DFT results

Formula & Symmetry & Functional & Result \\
\hline
BaSrAu3Ge4As & Pmm2 & HSE06 & formation energy -0.44 eV/atom \\
Sr$_4$Al$_5$Zn & Amm2 & r2SCAN & volume 29.5 Å³/atom \\
CaCu$_4$In & F-43m & r2SCAN & volume 15.5 Å³/atom \\
BaLa$_2$Pt & R-3m & PET-OMat-S (machine-learned potential) & shear modulus (Hill average) 6.08 GPa; Young's modulus (Hill average) 16.19 GPa; elastic constant C11 31.23 GPa; elastic constant C12 12.99 GPa; elastic constant C13 9.23 GPa; elastic constant C33 22.17 GPa \\